Calculated properties

When the (110) surface of NbP in I41md (8.3 Å film) is calculated with PW91 (remark: doubtful: it includes the strain energy of another functional's geometry), the surface energy is 2.15 J/m2. When a (001)-oriented NaGdO2 surface in I4_1/amd (8.0 Å thick) is calculated with DFT-PBE, the surface energy is 0.64 J/m2. We ran PET-OMAD-S (machine-learned potential) on a (100)-oriented Cu3Ti-type Cu3Sn surface (8.5 Å thick) and found that its surface energy is 1.03 J/m2. When a (10-11)-oriented ilmenite lithium metaniobate surface (4.3 Å thick) is calculated with SevenNet-0+D3(BJ) (machine-learned potential), the surface energy is 0.98 J/m2. Measurements on Cr (bcc, Im-3m) find a mean surface energy of 2.2 J/m². We ran PET-OMat-S (machine-learned potential) on a (001)-oriented α-elemental chromium surface (10.0 Å thick) and found that its surface energy is 3.45 J/m2. We ran DFT (LDA) on the (0001) surface plane of tistarite (dititanium trioxide) (4.7 Å thick) (remark: doubtful: it includes the strain energy of another functional's geometry) and found that its surface energy is 1.45 J/m2. Experiment gives Mo (bcc, Im-3m) a mean surface energy of 2.2 J/m². We ran PW91 on a (001)-oriented body-centered cubic molybdenum surface (6.3 Å thick) (remark: doubtful: it includes the strain energy of another functional's geometry) and found that its surface energy is 3.17 J/m2. We ran EAM (force field) on a (100)-oriented CoPd3Ni2 surface in C2/m (12.8 Å thick) and found that its surface energy is 1.48 J/m2.